Simulation summary

We ran DFT-PBE on BaCa2PbSe (#123) and found that its calculated density is 4.365 g/cm^3, its average nearest-neighbour interatomic distance is 3.078 Å, its a-axis lattice constant is 5.578 Å, its lattice constant c is 6.158 Å and its mean Se-site bond distance (CN = 6) is 2.886 Å.
When Sb2CoAlO6 (#25) is calculated with rev-vdW-DF2, the calculated density is 5.753 g/cm^3, the average nearest-neighbour interatomic distance is 1.906 Å, the a-axis lattice constant is 3.622 Å, the b-axis lattice constant is 7.241 Å, the lattice constant c is 4.681 Å and the mean Sb-site bond distance (CN = 4) is 2.210 Å.
When CsRbSCl6 (#129) is calculated with DFT-PBEsol, the calculated density is 3.075 g/cm^3, the average nearest-neighbour interatomic distance is 2.579 Å, the a-axis lattice constant is 7.079 Å and the lattice constant c is 9.980 Å.
We ran DFT-PBE on Sn2HfRuO6 (#12) and found that its calculated density is 7.692 g/cm^3, its average nearest-neighbour interatomic distance is 2.100 Å, its a-axis lattice constant is 9.757 Å, its b-axis lattice constant is 5.696 Å, its lattice constant c is 5.856 Å and its ∠(a, c) of the conventional cell is 125.6 °.
When Au3La (#123) is calculated with DFT-PBE, the calculated density is 13.21 g/cm^3 and the mean Au-site bond distance (CN = 12) is 3.190 Å.
We ran PBE+D3(BJ) on HgSiSb2 (#160) and found that its calculated density is 6.551 g/cm^3, its average nearest-neighbour interatomic distance is 2.808 Å, its a-axis lattice constant is 3.616 Å, its lattice constant c is 31.71 Å and its mean Hg-site bond distance (CN = 3) is 3.591 Å.
When ordered ZnS0.5Se0.5 (#115) is calculated with DFT-PBEsol, the calculated density is 4.830 g/cm^3, the average nearest-neighbour interatomic distance is 2.361 Å, the a-axis lattice constant is 3.888 Å, the lattice constant c is 5.499 Å and the shortest Zn–X distance (X any atom) is 2.339 Å.
We ran DFT-PBEsol on Cr3Si (#225) (+3% (110) biaxial strain) (remark: doubtful) and found that its calculated density is 6.528 g/cm^3, its average nearest-neighbour interatomic distance is 2.433 Å, its distance from chromium to the closest atom in its first coordination shell is 2.429 Å, its largest Cr–ligand distance in the first coordination shell is 2.528 Å and its εzz (z normal to the (110) plane) is -2.169 %. Experiment gives unstrained Cr3Si (A15, Pm-3n) a density of 6.5 g/cm³.